formula, space group, functional, average distance d_avg from Ga to the 8 nearest atoms [Å]
Ir6Zn3AlGa2, Cmmm, r²SCAN, 2.587
Ir6Zn3Al2Ga, Cmmm, r²SCAN, 2.583
Hf4Ir4Co2Ni2Al3Ga, Fmm2, PBEsol, 2.689